First-principles data

Ga7AlAs8 (F-43m), B on Al's site, an ordered alloy
functional: r2SCAN with HSE06 band edges
only stable charge: 0.00 e